We ran DD-PBE0 on r2SCAN geometries on interstitial Cu in amorphous GeO$_2$ (defect charge 0, ensemble average over cells) (remark: not checked against measurements; a learned potential made the glass) and found that its effective migration barrier over 10 Å, measured from the lowest site is 2.31 eV.

When an antiparallel bilayer of SnSe2 in AbC AcB stacking (at +2% biaxial strain, sites lettered from the bottom, anions in capitals) is calculated with rev-vdW-DF2 with spin-orbit coupling (remark: not checked against measurements), the atom-averaged electrostatic potential of the upper layer minus that of the lower layer is 44.1 mV.

When monoclinic (P21/c) HfO$_2$ with Al on 12.5% and Si on 6.25% of cation sites and compensating vacancies on 3.12% of O sites (zero external stress, random alloy modelled by one Hf$_{26}$Al$_4$Si$_2$O$_{62}$ SQS) is calculated with HSE06 hybrid DFT (remark: not checked against measurements), the orientationally averaged ε$_∞$ is 4.00.

We ran HSE06 ΔSCF on HSE06+D3(BJ) geometries on a Mo atom (bonded to 6 S at 2.39 to 2.40 Å; 3.1 Å into the monolayer MoS2 from the interface) in a stack of amorphous HfO2 on monolayer MoS2 (remark: atoms' shifts narrowly missed their lab check; one small model of the interface) and found that its core-level Mo 3d binding-energy shift (relative to the mean line inside the monolayer MoS2) is 0.00 eV.

When CH$_3$CHC(a) → CH$_2$CHC(a) + H(a) on the Si-terminated (110) face of Mo$_3$Si is calculated with rev-vdW-DF2 (remark: this method missed its lab check), the activation energy from the adsorbed reactant is 1.09 eV.

When gaseous SiHBr⁻ (doublet, anion of: bromosilylene) is calculated with ωB97X-D3(BJ), the charge on the Si atom from Hirshfeld population analysis (HPA) is -0.42 e, the charge on the H atom from Hirshfeld population analysis (HPA) is -0.17 e, the charge on the Br atom from Hirshfeld population analysis (HPA) is -0.41 e, the Hirshfeld spin population on the Si atom is 0.88, the Hirshfeld spin population on the H atom is 0.04 and the Hirshfeld spin population on the Br atom is 0.08.

When SiH2(NEt2)2 adsorbed on Si(100)-(2×1), with one OH and one H on each dimer, and every OH on the same side of the row (coverage 0.42 per nm², intact) is calculated with r2SCAN+rVV10, the deformation energy of the surface is 0.15 eV, the distortion energy of the adsorbate, E$_{dist}$,ads is 0.14 eV, the interaction energy (E$_{int}$) of the distorted fragments, adsorbate and surface is -1.09 eV and the E$_c$^nl contribution to E$_{ads}$ is -0.48 eV.

We ran B2GP-PLYP-D3(BJ)//ωB97X-D3(BJ) on the F⁻ + Ge(OH)$_3$⁺ ion-pair channel of gas-phase GeF(OH)$_3$ under electron impact (remark: not checked against measurements) and found that its thermochemical onset at 0 K is 9.77 eV.

When the reaction [C2H5S]* + Ru(tmm)(CO)3 → [C2H5S]Ru(tmm)(CO)2* + CO (Ru(tmm)(CO)3 = tricarbonyl(trimethylenemethane)ruthenium) at a full inhibitor layer of ethanethiol (bound by EtSH → C2H5S* + ½ H2; 6.1 per nm²) on bare Cu(111) (1.48 nm² cell, gas at 10 Pa) is calculated with transition-state theory on rev-vdW-DF2//r2SCAN+rVV10 (remark: not checked against measurements; an upper limit; from a constrained structure, not a true saddle; other bonds change too; the final products' energy is unknown; the true top may be higher; with estimated vibrations), the log10 of the net turnover frequency in s⁻¹ at 150 °C, neglecting competing reactions is -27.4, the log10 of the net turnover frequency in s⁻¹ at 250 °C, neglecting competing reactions is -22.2 and the log10 of the net turnover frequency in s⁻¹ at 350 °C, neglecting competing reactions is -18.6.

When MoF6 adsorbed on a full inhibitor layer of 3-hexyne (bound by hexyne → C6H9* + ½ H2; 2.8 per nm²) on pristine TiN(100) (supercell area 1.78 nm², p$_{gas}$ = 10 Pa) is calculated with transition-state theory on optB88-vdW//r2SCAN+rVV10 (remark: not checked against measurements; its electronic state is in doubt; with estimated vibrations), the log10(equilibrium coverage) of the molecularly adsorbed species at 400 °C, as a fraction of sites and with reactions neglected is 0.0.

When the isolated neutral Sc–Lu diatomic system (lowest potential curve found, separated-atom asymptote set to zero) is calculated with scalar-relativistic Hartree-Fock (remark: not checked against measurements), the two-body interaction energy at 0.7 Å separation is 605.2 eV, the two-body interaction energy at 0.8 Å separation is 361.7 eV, the two-body interaction energy at 0.9 Å separation is 223.3 eV, the two-body interaction energy at 1 Å separation is 142.6 eV, the two-body interaction energy at 1.1 Å separation is 92.90 eV and the two-body interaction energy at 1.2 Å separation is 62.43 eV.

We ran r2SCAN meta-GGA on a Ga atom (bonded to 5 O; 2.98 Å from the defect) at an O vacancy (charge +2; the missing O was bonded to 1 In and 2 Ga; nearest metals Ga at 2.1 Å, In at 2.2 Å, Ga at 2.4 Å, Zn at 3.0 Å and Ga at 3.0 Å) in amorphous InGaZnO$_4$ quenched at 270 K/ps (remark: not checked against measurements; a learned potential made the glass; includes a lasting rearrangement of the glass; without the cell's charged background, about 0.2 eV higher per unit of positive charge; with the core hole its sign may differ) and found that its initial-state Ga 1s core-level shift (CLS) from the mean Ga binding energy in the defect-free film is -0.14 eV and its ΔE$_B$(Ga 1s, initial state) with respect to the same site in the defect-free cell is -0.03 eV.

When Re2Al (space group I4/mmm) (0.2 at.% excess Al) is calculated with RPBE + dilute-defect thermodynamics (remark: the same calculation in r2SCAN missed its lab check on diffusion in compounds; the path's top is no true saddle, so the barrier is a little low), the Q$_{eff}$ (Re vacancy, ∥ c, 300 °C), formation plus migration is 5.49 eV.

When one Sn atom on free-standing pristine monolayer GaSe is calculated with RPBE on r2SCAN+rVV10 geometries (remark: the same calculation in r2SCAN+rVV10 missed its lab check; may not be converged), the energy of the transition state for crossing the sheet, with the free atom as zero is 1.41 eV.

When a Ga atom (bonded to 4 N at 1.95 to 1.96 Å; 5.8 Å into the Al0.25Ga0.75N from the interface at the metal face (0001) of Al0.25Ga0.75N) in a stack of SiO$_2$ on polar Al$_{0.25}$Ga$_{0.75}$N surfaces is calculated with PBEsol ΔSCF on HSE06 geometries (remark: atoms' shifts narrowly missed their lab check; one small model of the interface), the Ga 2p binding energy shift relative to the average inside the Al$_{0.25}$Ga$_{0.75}$N layer is -0.01 eV, the initial-state (IS) term of the Ga 2p core-level shift (CLS) with the mean line inside the Al$_{0.25}$Ga$_{0.75}$N set to zero is -0.01 eV and the final-state contribution to the Ga 2p core-level shift relative to the mean line inside the Al$_{0.25}$Ga$_{0.75}$N is 0.00 eV.

When oxygen-deficient tetragonal Hf$_{0.75}$Zr$_{0.25}$O$_2$ (P42/nmc), 1.56% of O sites vacant with no charge compensation (zero external stress, random alloy modelled by one Hf$_{24}$Zr$_8$O$_{63}$ SQS) is calculated with HSE06 on r2SCAN+rVV10 geometries (remark: not checked against measurements), the theoretical band gap E$_g$ (counting any defect levels) is 2.31 eV.

We ran r2SCAN meta-GGA on wurtzite Al$_{0.67}$Sc$_{0.33}$N in which Ca replaces 12.5% of the cations and 4.17% of the N sites are left vacant for charge compensation (fully relaxed, single Al$_{26}$Sc$_{16}$Ca$_6$N$_{46}$ SQS, single domain) (remark: the same calculation in r2SCAN+rVV10 missed its lab check; linear only in small strains) and found that its d33 is 41.1 pm/V, its d31 is -14.6 pm/V, its d15 is -2.9 pm/V and its clamped-film piezoelectric coefficient d33,f along c is 19.19 pm/V.

We ran HSE06-D3(BJ)//r2SCAN+rVV10 on the reaction HfCl* + F* + HCl(g) → HfCl2* + HF(g) at a top Hf atom (originally bonded to 6 F) on HfF4(100) (1.52 nm² cell) (remark: not checked against measurements; a state may be metastable) and found that its ΔE$_{rxn}$ for the ligand-uptake step is 0.26 eV.

When the reaction C2H4(g) → C2H4* (addition to dangling bonds; one C atom bonds to each site) at the two atoms of one dimer (bare Ge and bare Ge) on Si(001)-(2×1):Cl surface, apart from the reacting sites (surface cell area 2.36 nm²) is calculated with ωB97M-V//r2SCAN+rVV10 with a CCSD(T) cluster correction (remark: r2SCAN+rVV10 missed its lab check on barriers), the activation energy from the adsorbed state is 0.40 eV, the saddle-point energy relative to the separated reactants is -0.57 eV and the activation energy of the reverse reaction is 1.18 eV.

We ran r2SCAN+rVV10 on the Ruddlesden-Popper form of Sr$_3$Ti$_2$O$_7$ ((001) film at +3% biaxial strain, space group Cmc21) (remark: not checked against measurements) and found that its oxygen character of the valence-band-edge states is 0.98, its fractional contribution of titanium to the conduction band edge is 0.88 and its fractional contribution of oxygen to the conduction band edge is 0.08.

When substitutional N on the O site in amorphous Ga-Zn-O (Ga:Zn = 5:1) (O site with O–Ga bonds of 1.79, 1.88 and 1.91 Å before defect formation, ε$_F$ at the CBM, μ = ½E(N$_2$) and ½E(O$_2$)) is calculated with HSE06 hybrid DFT (remark: a learned potential made the glass; not checked against measurements, and a related check on crystals missed; a single hole may be bound too weakly; one site in one model), the E$_f$ (q = 0) is 4.65 eV.

When pentakis(dimethylamido)tantalum adsorbed on a full inhibitor layer of acetic acid (bound by AcOH + OH* → C2H3O2* + H2O; 0.7 per nm²) on methylated a-SiO$_2$ (SiOCH model) with 2.8 Si-CH$_3$ and 1.4 OH per nm² (1.45 nm² surface unit cell) is calculated with transition-state theory on optB88-vdW//r2SCAN+rVV10 (remark: not checked against measurements; one patch of a glass that a learned potential made; the slab may have a lower form; with estimated vibrations), the lg(k$_{des}$/s⁻¹), molecular desorption, T = 150 °C is 9.8, the lg(k$_{des}$/s⁻¹), molecular desorption, T = 250 °C is 11.7 and the lg(k$_{des}$/s⁻¹), molecular desorption, T = 350 °C is 13.0.

We ran HSE06 hybrid DFT on an N dangling bond (backed by three Ga) near the interface of Si$_3$N$_4$ on the polar faces of GaN (0.9 Å into the GaN from interface 2, the N face, (000-1), of GaN against Si3N4, total charge 0, reaction: N• + H2 → N-H + H) (remark: one path at one site in one model; the released atom ends up bonded, not free; an end point may not be fully relaxed; the path dips below its end; not checked against measurements) and found that its relative energy of the final state (zero: separated neutral dangling bond and H$_2$ gas molecule) is -0.52 eV.

We ran HSE06-D3(BJ)//r2SCAN+rVV10 on the reaction O-H* + O-Hf(C5H5)(NMe2)2* → (O)2Hf(C5H5)(NMe2)* + HNMe2 (later ligand exchange; following O-H* + HfCp(NMe2)3 → O-Hf(C5H5)(NMe2)2* + HNMe2; the grafted Hf is bonded to one O and one OH of the surface) on amorphous HfO$_2$ with 6.7×10¹⁴ OH/cm² (surface cell area 1.19 nm²) (remark: not checked against measurements; one patch of a glass that a learned potential made) and found that its reaction energy with products at infinite separation is -0.52 eV and its ΔE$_{rxn}$ (adsorbed products, before desorption) is -0.19 eV.

When Pd$_2$B (space group Pnnm) is calculated with PBEsol + Boltzmann transport (remark: the same calculation in r2SCAN missed its lab check), the a-axis phonon-limited resistivity at 295 K is 9.97 μΩ·cm, the ρ$_{ph}$ along the b axis at 295 K is 7.39 μΩ·cm, the ρ$_c$(295 K), phonon-limited is 22.7 μΩ·cm and the ρ$_{ph}$,avg at 295 K (average over directions) is 10.7 μΩ·cm.

We ran r2SCAN meta-GGA on an O atom (bonded to 2 In and 2 Ga; 3.41 Å from the defect) at an O vacancy (charge 0; the missing O was bonded to 1 In and 2 Ga; nearest metals Ga at 1.6 Å, Ga at 1.8 Å, In at 2.2 Å, Ga at 3.2 Å and Ga at 3.5 Å) in indium gallium oxide (amorphous, 1 In per 2 Ga) (remark: such values missed their lab check; a learned potential made the glass) and found that its C_Q(¹⁷O) is 1.08 MHz and its electric field gradient asymmetry parameter is 0.59.

We ran rev-vdW-DF2 on a stack of MoSe2, WSe2 and WSe2 (bottom to top) in AbA BcB AbA stacking (stacking sequence read from the bottom up, capital letters denote anions, lattice-matched by strain) (remark: not checked against measurements) and found that its unit cell length a is 3.297 Å, its interlayer binding energy per unit area per interface is 22.39 meV Å⁻², its electrostatic potential difference (vacuum above minus vacuum below) is 40.4 mV and its out-of-plane polarization P_2D (positive upward) is 0.358 pC/m.

When Y-substituted wurtzite Al$_{0.75}$Sc$_{0.25}$N (2.08% cation-site substitution) (stress-free, one Al$_{35}$Sc$_{12}$YN$_{48}$ SQS, homogeneous ferroelectric reversal along the path through the layered-hexagonal nonpolar reference) is calculated with r2SCAN meta-GGA (remark: not checked against measurements), the ΔE$_{sw}$ (switching barrier) is 132.0 meV per formula unit and the relative energy of the reversed state (initial state = 0, dopants not redistributed) is 8.3 meV per formula unit.

When a complex of a phosphorus-for-carbon substitution and a missing silicon atom in 4H-SiC (space group P6$_3$mc) (minimum-energy configuration at every charge state) is calculated with DD-r2SCAN (remark: not checked against measurements), the V$_{rel}$ (q = -3, E$_F$ = VBM) is 10.3 Å³, the V$_{rel}$ (q = -3, E$_F$ = CBM) is 8.9 Å³, the strain derivative of the defect formation energy, dE_f/dε, for biaxial tension in the (001) plane, q = -3, E$_F$ at the VBM is -289 meV/% and the strain derivative of the defect formation energy under uniaxial tension along [100], charge state -3, Fermi level at the VBM is -115 meV/%.

When interstitial Ni in wurtzite GaN (space group P63mc) (charge +1, spin 1/2, about Cs symmetry, nucleus: N with 4 Ga at 1.94 to 2.07 Å and 1 Ni at 1.98 Å, 1.98 Å from the atom with the most spin, mean of 2 alike) is calculated with HSE06 hybrid DFT, the ¹⁴N principal hyperfine coupling constant (smallest in magnitude) is 4.37 MHz, the intermediate-magnitude principal value of the ¹⁴N hyperfine tensor is 4.70 MHz, the largest-magnitude principal value of the ¹⁴N hyperfine tensor is 10.3 MHz and the core contribution to A$_{iso}$(¹⁴N) is -1.09 MHz.

We ran r2SCAN-D4//ωB97X-D3(BJ) on the gas-phase dissociative electron attachment e⁻ + MgCl(NHtBu) → Mg(NHtBu) + Cl⁻ (remark: not checked against measurements) and found that its thermochemical onset at 0 K is 1.25 eV.

We ran HSE06+rVV10 on r2SCAN+rVV10 geometries on a single Ru atom on unsupported monolayer hexagonal BN with one B vacancy at 4% equibiaxial tensile strain (as-landed position, N$_{sheet}$ = 71 with PBC) and found that its highest occupied eigenvalue aligned to the electrostatic vacuum potential on the atom's side is -5.42 eV and its E$_{LUMO}$ − E$_{vac}$ (atom side) is -3.23 eV.